Formula  Space group  System  Theory  Remark  Result
WRh$_{7}$  #225  W$_{\mathrm{Rh}}^{×}$ center (next to 12 Rh), 32-atom supercell, Rh-rich conditions  r²SCAN-L  doubtful  formation energy E$_{f}$ -0.20 eV
WSSe  #6  2D sheet, 2 layers thick  r²SCAN+D3(BJ)  doubtful  electron affinity 3.89 eV
Ba$_{5}$Ag (110)  #123  thickness t = 8.8 Å  HISS  -  work function 2.32 eV
D019 WCo3  P63/mmc  Al substituting for Co, 1 in 18  DFT-PBEsol  -  density of states within about 0.4 eV of the Fermi energy 0.826 states/eV per atom; net μ$_{spin}$ per cell 0.000 μ_B; largest local magnetic moment (spin contribution) 0.000 μ_B
NbTi$_{5}$C$_{6}$  #164  -  SG4  -  density of states within about 0.4 eV of the Fermi energy 0.223 states/eV per atom
Ag$_{6}$Al$_{5}$  #8  -  v2-sregTM  -  density of states within about 0.4 eV of the Fermi energy 0.320 states/eV per atom
SnSiGe$_{2}$ (010)  #26  7.1 Å thick hydrogen-passivated film  DFT (r2SCAN)  -  calculated energy gap 0.83 eV
Ta3FeS6  P6322  Co substituting for Fe, 1 in 4  optPBE-vdW  -  density of states within about 0.4 eV of the Fermi energy 0.378 states/eV per atom; spin polarisation near the Fermi level 0.28 %; largest local magnetic moment (spin contribution) 0.471 μ_B
Ti$_{4}$C  #166  -  PET-OMat-S (machine-learned potential)  -  mean atomic volume 15.1 Å^3/atom
Pb$_{2}$Cd$_{2}$SnSe$_{5}$  #12  H$_{\mathrm{i}}^{×}$ center, calculated in a cell of 30 atoms  r²SCAN+rVV10  -  calculated largest spacing between adjacent energy levels near the Fermi level 0.316 eV; calculated electronic gap between occupied and empty levels 0.000 eV
SnHg$_{3}$S$_{4}$  #215  -  N12  -  E$_{f}$ -0.08 eV/atom
Zr$_{6}$GaBi$_{2}$ (10$\bar{1}$0)  #189  thickness t = 6.6 Å  hybrid DFT (HSE06)  -  density of states within about 0.2 eV of the Fermi energy 0.729 states/eV per atom
CrPt$_{4}$PdP  #123  Ir$_{\mathrm{Pt}}$ center, on 1 of 16 sublattice sites  DFT (r2SCAN)  -  density of states within about 0.4 eV of the Fermi energy 0.631 states/eV per atom; spin polarisation near the Fermi level 65.18 %; net μ$_{spin}$ per cell 13.07 μ_B; largest local magnetic moment (spin contribution) 3.397 μ_B
Cd$_{4}$HfSn$_{3}$O$_{12}$  #2  -  DFT (r2SCAN)  -  mean separation ⟨d⟩ between hafnium and its 6 closest neighbors 2.076 Å
antiperovskite Ca$_{3}$SnO  #221  As$_{\mathrm{Sn}}$ center, on 1 of 8 sublattice sites  DFT-PBEsol  doubtful  net μ$_{spin}$ per cell 0.243 μ_B; largest local magnetic moment (spin contribution) 0.005 μ_B
Ba$_{2}$AgGa$_{4}$Ge$_{3}$  #115  V$_{\mathrm{Ba}}^{×}$ center, calculated in a cell of 30 atoms  r²SCAN+D3(BJ)-ATM  -  density of states within about 0.4 eV of the Fermi energy 0.321 states/eV per atom